tetragonal Co5 Ta4 (space group I4/mmm), (100) surface, 8.0 Å thick layer by DFT-HSE06 -> theoretical Eg 0.00 eV
Zr2V2C3N (space group C2/m) by HISS+SOC -> theoretical Eg 0.00 eV
monoclinic Mo3 S6 Ta1 Te2 (space group Cm) by HISS -> theoretical Eg 0.00 eV
Rb2TeCl2Br4 (space group I4/m), (101) surface, 12.2 Å film by DFT-HSE06 -> theoretical Eg 3.10 eV
ScAuSn (space group P63mc), (10-10) surface, 3.9 Å film by DFT-r2SCAN -> theoretical Eg 0.00 eV
tetragonal In1 Pd2 Sn1 Sr1 (space group P4/nmm) by DFT-HSE06 -> theoretical Eg 0.00 eV
tetragonal Pd4 Ru1 Ti3 (space group P4/mmm), (110) surface, 9.0 Å thick layer by BEEF-vdW -> theoretical Eg 0.00 eV
orthorhombic Ga1 Sb3 Sn1 Zn1 (space group Imm2) by DFT-HSE06 (remark: doubtful) -> theoretical Eg 0.31 eV